First-principles data

At the DFT-HSE06 level, BiInSe₂ (R3̄m, rhombohedral) (remark: without spin-orbit coupling) shows a calculated E_g of 0.00 eV.
At the DFT-HSE06 level, Cs₄VSe₄ (I4₁/acd, tetragonal) shows a calculated E_g of 1.63 eV.
At the DFT-HSE06 level, Li₃In₂AlTe₆ (I4̄2d, tetragonal) shows a calculated E_g of 2.50 eV.
At the DFT-HSE06 level, tetragonal CsAuCl₃ perovskite shows a calculated E_g of 0.98 eV.
At the DFT-HSE06 level, Hf₃GeO₈ (I4̄2m, tetragonal) shows a calculated E_g of 6.38 eV.
At the r2SCAN+U level, neodymium oxytungstate (Nd₂WO₆) (P2₁2₁2₁, orthorhombic) (remark: 4f levels left out) shows a calculated E_g of 3.84 eV.
According to DFT-HSE06, Ge3Te5S (Cc) has a calculated E_g of 1.43 eV.
According to DFT-r2SCAN, K₂SeS₄ (Pnma, orthorhombic) has a calculated E_g of 1.70 eV.
According to G0W0 with spin-orbit coupling, CdGeS (Imm2, orthorhombic) has a calculated E_g of 0.81 eV.
According to DFT-PBEsol, Zr5ReOs4 (R-3m) has a calculated E_g of 0.00 eV.
According to DFT-r2SCAN, Li3MgHf12N16 (Immm) has a calculated E_g of 0.00 eV.
At the DFT-HSE06 level, Cs₂Cd₂Te₃ (I4/m, tetragonal) shows a calculated E_g of 2.11 eV.
At the DFT-r2SCAN level, La₆(B₃O₉)(BO₃)₃ (Pm, monoclinic) shows a calculated E_g of 5.03 eV.
According to evGW0, ScAsSe2S (Pnma) has a calculated E_g of 2.26 eV.
According to DFT-r2SCAN, Ca₃MgO (Pm3̄m, cubic) has a calculated E_g of 0.00 eV.
According to DFT-HSE06, Na₃Te₂I (P6₃/mmc, hexagonal) has a calculated E_g of 1.49 eV.
According to r2SCANh, GaSiAs (P41212) has a calculated E_g of 1.96 eV.
According to DFT-r2SCAN, Y2W3O12 (Pba2) has a calculated E_g of 4.68 eV.
At the r2SCANh level, In₄S₃ (Cmc2₁, orthorhombic) shows a calculated E_g of 1.16 eV.
At the DFT-HSE06 level, CsNbW₂Se₆ (P6̄2m, hexagonal) shows a calculated E_g of 1.58 eV.
According to DFT-HSE06, Ag₂ZnO₂ (P2₁/c, monoclinic) has a calculated E_g of 1.54 eV.
According to DFT-HSE06, Ti2Ta3V3O16 (P-1) has a calculated E_g of 2.39 eV.
At the DFT-HSE06 level, CuPt3BS5 (P2221) shows a calculated E_g of 1.53 eV.
According to DFT-HSE06, ZnBe15O16 (P-4m2) has a calculated E_g of 4.94 eV.
According to DD-RSH-CAM with spin-orbit coupling, alpha-niobium dioxide has a calculated E_g of 1.54 eV. In the lab, NbO2 (I41/a) shows a band gap of 0.88 eV.
At the DFT-HSE06 level, MnPdO4 (P21212) shows a calculated E_g of 2.07 eV.
At the r2SCAN+U level, CuVO₂ (C2/m, monoclinic) shows a calculated E_g of 0.65 eV.
According to DFT-HSE06, HgIn2Te4 (P-42c) has a calculated E_g of 1.42 eV. Experimentally, HgIn2Te4 (phase not stated) has a band gap of 0.86 eV (298 K).
At the DFT-HSE06 level, PaTa2B3O12 (I41/amd) shows a calculated E_g of 4.67 eV.
According to r2SCAN+rVV10, InGaSe₃ (R3m, rhombohedral) has a calculated E_g of 0.80 eV.
According to DFT-HSE06, CaCu₂SnO₄ (C2/m, monoclinic) has a calculated E_g of 2.03 eV.
At the r2SCAN+U level, AgPb₂IO₆ (Pa3̄, cubic) shows a calculated E_g of 1.83 eV.